DFT results

We ran PET-MAD-S 1.6 (machine-learned potential) on CaSnZnSb2 (space group Cmc21) (remark: doubtful: it relaxed to a cell whose proportions differ from the given one's by over 8%) and found that its G_VRH is 18.71 GPa, its Hill Young's modulus E_H is 48.48 GPa, its Poisson's ratio ν_H in the Hill approximation is 0.296, its v_L (polycrystal) is 3.408 km/s, its polycrystalline transverse sound velocity is 1.835 km/s and its Debye temperature Θ_D from the average sound velocity is 201.0 K. We ran PBEsol on InGa5Sb6 (space group R3) and found that its G_VRH is 27.72 GPa, its Hill Young's modulus E_H is 69.98 GPa, its elastic stiffness constant C11 is 89.75 GPa, its elastic stiffness constant C12 is 33.09 GPa, its elastic stiffness constant C13 is 23.11 GPa and its elastic stiffness constant C33 is 103.5 GPa. When Ag4C2S5O (space group P1) is calculated with PBEsol, the G_VRH is 8.97 GPa, the Hill Young's modulus E_H is 24.19 GPa, the maximum zone-centre vibrational frequency of the computational cell is 1493 cm^-1, the Poisson's ratio ν_H in the Hill approximation is 0.349, the v_L (polycrystal) is 2.932 km/s and the polycrystalline transverse sound velocity is 1.413 km/s. We ran MACE-MPA-0 (machine-learned potential) on SrCuN (space group P42/mmc) and found that its G_VRH is 36.52 GPa, its Hill Young's modulus E_H is 94.72 GPa, its elastic stiffness constant C11 is 176.2 GPa, its elastic stiffness constant C12 is 38.39 GPa, its elastic stiffness constant C13 is 41.83 GPa and its elastic stiffness constant C33 is 114.5 GPa.